Computed values

| Compound | Case | Functional | Remark | Result |
|---|---|---|---|---|
| hydroxylated wurtzite ZnO(10-10) with 3.0 terminal OH, 3.0 bridging OH and 3.0 H2O per nm² | reaction O-H* + Si2Cl6 → O-Si(SiCl3)Cl2* + HCl (first ligand exchange; SiCl3 = trichlorosilyl), 1.34 nm² surface cell | RPBE//r²SCAN+rVV10 | r2SCAN+rVV10 missed its lab check on barriers; a barrierless path may exist; a lower path may exist | E_TS relative to separated reactants 0.98 eV; reverse barrier from an intermediate 0.71 eV; overall energy barrier including desorption (largest rise from any state to a later one) 0.98 eV |
| Y2Si2O7 (amorphous) | reaction Si-O + NH3 → Si-NH2 + H-O of one molecule with one Si-O bond, attack on Si with 4 O ligands, at one bond of length 1.61 Å selected for a low TS, leaving O attached to 1 Si and 2 Y at 120° and 130° relative to the bond | r²SCAN+rVV10 | barely checked against measurements; a learned potential made the glass; other bonds change too; probably about 0.2 eV too low, to judge by coupled cluster on molecules; the search is unsure in glasses with a metal; the attacked bond doesn't fully break; a higher saddle may lie on the way | transition-state energy relative to the gas-phase molecule and pristine glass 0.65 eV |
| amorphous GeSe2 | reaction Ge-Se + HF → Ge-F + H-Se of one molecule with one Ge-Se bond, at one 2.4 Å bond picked for a low product, with the attacked Ge bonded to 4 Se, and the leaving Se to 2 Ge at an angle of 79° to the bond | r²SCAN on r²SCAN+rVV10 geometries | barely checked against measurements; a learned potential made the glass; probably about 0.2 eV too low, to judge by coupled cluster on molecules; the highest of 2 saddles | transition-state energy relative to the gas-phase molecule and pristine glass 0.93 eV; reaction barrier measured from the molecule's most stable state beside the bond 1.19 eV |
| InGaZnO4 (amorphous) | reaction Ga-O + NH3 → Ga-NH2 + H-O of one molecule with one Ga-O bond, for one 2 Å Ga–O bond chosen for a low-energy transition state, attacked Ga bonded to 5 O, leaving O bonded to 2 Ga and 2 In at 93°, 100° and 121° to that bond | rev-vdW-DF2 on r²SCAN+rVV10 geometries | barely checked against measurements; a learned potential made the glass; other bonds change too; probably about 0.2 eV too low, to judge by coupled cluster on molecules; the search is unsure in glasses with a metal; the attacked bond doesn't fully break | transition-state energy relative to the gas-phase molecule and pristine glass 0.50 eV |